DFT (r2SCAN) gives tetragonal GaIr2Ge2 [P-4c2] a mass per unit volume of 12.61 g/cm³, an energy above the convex hull of competing phases of 122 meV/atom, an energy of cohesion of 5.23 eV/atom and a total DOS at the Fermi energy of 0.56 per eV per atom. DFT (r2SCAN) predicts that tetragonal Al2HfGe [I4/mmm] has a mass per unit volume of 7.50 g/cm³, an energy above the convex hull of competing phases of 33 meV/atom, an energy of cohesion of 4.74 eV/atom and a total DOS at the Fermi energy of 0.36 per eV per atom. r²SCAN+rVV10 gives orthorhombic HfNa2RbCsO4 [Ima2] a mass per unit volume of 4.89 g/cm³, an energy above the convex hull of competing phases of 57 meV/atom and an energy of cohesion of 4.71 eV/atom. r²SCAN+rVV10 predicts that Cs2BeI4 [P21/m] has a cell volume per atom of 43.0 Å^3/atom. r²SCAN+U predicts that Al3MoO6 [R-3] has a net spin moment of 0.00 Bohr magnetons per atom. DFT (r2SCAN) predicts that hexagonal CsC8 [P6/mmm] has a modulus of elasticity in shear of 68 GPa and an E of 167 GPa. DFT (r2SCAN) predicts that cubic Nb2Zr7N9 [Fm-3m] has a net spin moment of 0.00 Bohr magnetons per atom. hybrid DFT (HSE06) gives rhombohedral MgPbF6 [R-3] a theoretical E_gap of 5.44 eV. DFT (r2SCAN) gives rhombohedral BiYO3 [R-3] a clamped-ion dielectric permittivity ε(∞) of 4.25, a frequency of the lowest-lying optic mode at the zone centre of 102 1/cm and a highest Γ-point phonon frequency including LO–TO splitting of 655 1/cm. DFT (r2SCAN) predicts that tetragonal Pb2Tl2Cu [P4bm] has a formation enthalpy of 0.11 eV/atom. DFT (r2SCAN) gives the hexagonal ordered Sc0.5Al0.5ZrN(20-21) surface [P6_3/mmc] a surface energy γ of 1.66 J/m2. the study of a defect (r²SCAN, against HSE06's band edges) gives a substitutional Be impurity at the B site in monoclinic SrCaB10C4N4H6 [Cm] an E_form (mid-gap Fermi level, growth conditions favoring the defect) of 0.47 eV.